DFT results

compound; symmetry; system; functional; remark; result
CuVTi; No. 65; -; r2SCAN; -; DOS near EF (about ±0.2 eV) 0.993 states/eV per atom
ZnCd₆; No. 148; -; PBEsol+SOC; doubtful; DOS near EF (about ±0.2 eV) 0.383 states/eV per atom
CdCu₇; No. 225; uniaxial [001] strain of -0.75%; vdW-DF-cx; -; DOS near EF (about ±0.2 eV) 0.312 states/eV per atom
TaHf₂VSi₄; No. 47; external pressure of 6 GPa; WC; -; DOS near EF (about ±0.2 eV) 0.495 states/eV per atom
Sn₄Ag₂Au; No. 12; -; PBEsol+D3(BJ); -; DOS near EF (about ±0.2 eV) 0.390 states/eV per atom
Ba2TaO4; I4/mmm; +1.6% uniaxial strain along [001]; HSE12s; -; "DOS near EF (about ±0.2 eV) 0.255 states/eV per atom; energy difference ΔE with respect to the unstrained lattice 2.139 meV atom⁻¹; uniaxial stress (+ tensile, − compressive) 2.721 GPa"
YIrGe2; Cmcm; on the lattice of YCoGe2; r2SCAN; -; DOS near EF (about ±0.2 eV) 0.394 states/eV per atom
ScMgS₂; No. 166; -; mBEEF; -; "DOS near EF (about ±0.2 eV) 0.438 states/eV per atom; ⟨vF⟩ 4.436 10⁵ m/s"
InPdF₆; No. 12; -; PBEsol; doubtful: the average over energy may be far from the value at the Fermi level itself, and can even change the other way; DOS near EF (about ±0.2 eV) 0.645 states/eV per atom
TiAgSi2; P4/nmm; on the lattice of HfAgSi2; LDA; -; DOS near EF (about ±0.2 eV) 0.564 states/eV per atom
SrMnSi; P4/nmm; -; PBEsol+SOC; -; "DOS near EF (about ±0.2 eV) 0.690 states/eV per atom; largest single-site spin moment (m_max) 2.098 μB; magnitude of the largest atomic orbital magnetic moment 0.029 μB"
Al₂Ta; No. 181; -; WC; -; DOS near EF (about ±0.2 eV) 0.678 states/eV per atom
Ir7Al3; C2/m; -; r2SCAN; -; DOS near EF (about ±0.2 eV) 0.478 states/eV per atom
VO; No. 189; constrained to the TiO lattice; LAK; -; "DOS near EF (about ±0.2 eV) 0.878 states/eV per atom; spin polarization P close to the Fermi level 79.49 %; largest single-site spin moment (m_max) 1.330 μB"
ordered Ta₀.₅Nb₀.₅Pd₃; No. 187; -; PBEsol; -; DOS near EF (about ±0.2 eV) 0.523 states/eV per atom
ordered Nb₀.₇₅Ta₀.₂₅Mo; No. 123; -; LDA (VWN); -; DOS near EF (about ±0.2 eV) 0.649 states/eV per atom